low-density non-crystalline InGaZnO4 (mass density 5.53 g/cm³), H atom (neighbours Zn at 1.82 Å (which has 3 O), In at 1.90 Å (4 O); nearest O at 2.58 and 2.73 Å) at an O vacancy holding one H (charge +1; as H on metal; the missing O was bonded to 1 In, 1 Ga and 1 Zn; nearest metals Zn at 1.9 Å, In at 2.1 Å, Ga at 2.7 Å, Zn at 3.4 Å and Zn at 3.4 Å)
functional: DFT (r2SCAN)
remark: such values missed their lab check, which had only other elements; a learned potential made the glass; includes a lasting rearrangement of the glass
C_Q (e²qQ/h) of ²H: 0.049 MHz
asymmetry parameter η of the electric field gradient tensor: 0.25